DFT results

With MS1, we obtain for Ge at the Al position (next to 1 N) in Ga2Al3N3P2 (R3m) (1 of 12 replaced) a density of states within about 0.4 eV of the Fermi energy of 0.090 states/eV per atom. Calculations on Ca at the Ba position in BaLaZn4 (P6/mmm) (x_Ca = 11.1%) with r²SCAN+SOC yield a density of states within about 0.4 eV of the Fermi energy of 0.691 states/eV per atom. Calculations on Zn at the Fe position (next to 2 Fe and 10 Mn) in Mn13Fe3 (Amm2) (1 of 6 replaced) with PBEsol (remark: doubtful: two programs disagree under PBEsol) yield a density of states within about 0.4 eV of the Fermi energy of 1.175 states/eV per atom, a spin polarization near E_F of -3.59 %, a cell spin magnetic moment of 2.861 μ_B and a maximum spin magnetic moment on a single atom of 1.593 μ_B. With LDA, we obtain for Ti4P3 (I-43d) a density of states within about 0.4 eV of the Fermi energy of 0.711 states/eV per atom. Calculations on Bi at the Sn position in SnSiC2 (R3m) (1 of 7 replaced) with PBEsol+D3(BJ) yield a density of states within about 0.4 eV of the Fermi energy of 0.139 states/eV per atom. Calculations on a neutral Ir vacancy in ZrIrGa5 (P4/mmm) (28-atom cell) with LDA yield a density of states within about 0.4 eV of the Fermi energy of 0.357 states/eV per atom. Calculations on Li at the Ir position in IrAl3 (P63/mmc) (x_Li = 25%) with HSE06 yield a density of states within about 0.4 eV of the Fermi energy of 0.214 states/eV per atom. Calculations on Hf2CoAl3 (P63/mmc) with PBEsol yield a density of states within about 0.4 eV of the Fermi energy of 0.868 states/eV per atom, a spin polarization near E_F of 0.41 % and a maximum spin magnetic moment on a single atom of 0.591 μ_B. Calculations on Pd7Au6Sn3 (P4/mmm) with HISS yield a density of states within about 0.4 eV of the Fermi energy of 0.281 states/eV per atom. With r²SCAN+SOC, we obtain for Hf at the Sc position (next to 4 Cu, 7 Ga and 4 Sc) in Sc3Cu2Ga3 (Cmcm) (1 of 18 replaced) a density of states within about 0.4 eV of the Fermi energy of 0.560 states/eV per atom. With BEEF-vdW, we obtain for Si at the P position in BaNbP2O8 (P-3m1) (x_Si = 25%) a density of states within about 0.4 eV of the Fermi energy of 0.307 states/eV per atom. Calculations on Sb substituting for As (site 2 of 2) in La8As5P (I-4) (10% Sb) with r²SCAN+SOC yield a density of states within about 0.4 eV of the Fermi energy of 0.801 states/eV per atom. With r2SCAN, we obtain for HfZr5RuS (P1) a density of states within about 0.4 eV of the Fermi energy of 0.655 states/eV per atom and an enthalpy of mixing ΔH_mix from the P-1 end members Zr6RuS and Hf6RuS of -6.606 meV/atom. Calculations on a neutral missing Si atom (site 6 of 7) in Ti3VGeSi7 (P2) (36-atom supercell) with r²SCAN+SOC yield a density of states within about 0.4 eV of the Fermi energy of 0.401 states/eV per atom. Calculations on Ru2InPb3 (Fmmm) with GAM yield a density of states within about 0.4 eV of the Fermi energy of 0.913 states/eV per atom. With HSE06, we obtain for a neutral Ti antisite on the vanadium site in Hf2TiV2S10 (P-3m1) (45-atom supercell) a density of states within about 0.4 eV of the Fermi energy of 0.040 states/eV per atom, a spin polarization near E_F of 43.78 %, a cell spin magnetic moment of 5 μ_B and a maximum spin magnetic moment on a single atom of 1.155 μ_B.